Computed values

[RPBE//rev-vdW-DF2] elementary step MoF6(ads) + H(ads) → MoF5(ads) + HF(ads) on the Si-terminated (110) surface of Mo3Si (remark: this method puts whole depositions too far uphill): energy change of the surface reaction, each species adsorbed on its own = 0.16 eV